Simulation summary

When Ag₄Cu [No. 129] is calculated with GAM, the calculated band gap is 0.00 eV. We ran HSE03 on Cd substituting for Si (site 3 of 4) in 8H-SiC [P63mc] (3.12% Cd) (remark: doubtful) and found that its net spin moment of the cell is 0.500 μB and its largest spin moment on one atom is 0.086 μB. We ran MS1 on a nanosheet of Hf₂TiSe₆ [No. 162] (number of layers: 1) and found that its electron affinity is 5.09 eV. When the (1 0 0) facet of ordered In₀.₅Ga₀.₅S₀.₅Se₀.₅ [No. 31] (thickness t = 5.8 Å) is calculated with DFT (PBEsol), the mean distance to the nearest neighbour is 2.385 Å, the distance between the film's outermost nuclei is 4.474 Å and the shortest distance between two atoms is 2.312 Å.